DFT results

crystal  case  method  remark  barrier to diffusion (highest point of the easiest path through the glass, relative to the lowest site) [eV]
Hf2Si2O5N2 in non-crystalline form  one He atom, at one cell's bottleneck, in a ring of 2 Hf, 2 Si, 2 N and 2 O atoms, centred 1.84 Å from the nearest atom of the undisturbed glass, closest contact He to O 2.06 Å  rev-vdW-DF2 on r²SCAN+rVV10 geometries  not checked against measurements; a learned potential made the glass; a structure isn't fully relaxed  1.57